Simulation summary

crystal & symmetry & system & method & E_vac − E_F [eV] \\
\hline
AlZn2PtY4 & #166 & (11-20)-oriented surface, 9.9 Å thick & r2SCAN+SOC & 3.41 \\